* Sc<sub>6</sub>As<sub>5</sub>Te [C2/m], Te<sub>As</sub><sup>0</sup> defect (site 1 of 3), 36-site supercell: DFT (r2SCAN) (remark: doubtful: the average over energy may be far from the value at the Fermi level itself, and can even change the other way) near-Fermi-level density of states (DOS, window half-width ≈ 0.4 eV) 0.259 states/eV per atom
* LaYSc<sub>6</sub> [P-6m2], Zr<sub>Sc</sub> defect (site 2 of 2), 8.33% Zr-doped: DFT (LDA) near-Fermi-level density of states (DOS, window half-width ≈ 0.4 eV) 1.708 states/eV per atom
* GaAlNAs [Cm], Pb<sub>Ga</sub> defect (next to 3 N), 1 of 9 replaced: OFR2 near-Fermi-level density of states (DOS, window half-width ≈ 0.4 eV) 0.125 states/eV per atom
* Y<sub>2</sub>RuPt<sub>3</sub>Ga<sub>4</sub> [P-4m2], Ru<sub>Pt</sub><sup>0</sup> defect (5-fold site), 40-site supercell: hybrid DFT (HSE06) near-Fermi-level density of states (DOS, window half-width ≈ 0.4 eV) 0.396 states/eV per atom